According to r2SCAN with independent particles and HSE06's gap, at 532 nm, triclinic ZrHf₇O₁₆ (P1) (gap: HSE06, wavelength: 532, thickness: 500) has a sub-direct-gap refractive index n(532 nm) of 2.14 and a birefringence Δn at 532 nm for a photon energy below the direct gap of 0.055.